When monoclinic Zr$_3$SnO$_8$ (zirconium tin oxide) in P2 (start: r²SCAN, carriers: holes) is calculated with G0W0@r2SCAN, with spin-orbit coupling where it matters, averaged at 300 K, over all directions, the average effective mass of holes in one-shot GW is 3.39 m_e. We ran G0W0@r2SCAN, with spin-orbit coupling where it matters, averaged at 300 K, over all directions on monoclinic Ag2 Ge1 Hg1 Se2 Te2 in C2 and found that its average effective mass of holes in one-shot GW is 0.404 m_e. When chalcopyrite LiInSe$_2$ in I-42d is calculated with G0W0@r2SCAN, with spin-orbit coupling where it matters, averaged at 300 K, over all directions, the average effective mass of holes in one-shot GW is 0.894 m_e. We ran G0W0@r2SCAN, with spin-orbit coupling where it matters, averaged at 300 K, over all directions on BiScO3 in C2/c and found that its average effective mass of holes in one-shot GW is 3.27 m_e. We ran G0W0@r2SCAN, with spin-orbit coupling where it matters, averaged at 300 K, over all directions on tetragonal K-Ca-Bi compound KCaBi in P4/nmm and found that its average effective mass of holes in one-shot GW is 2.22 m_e.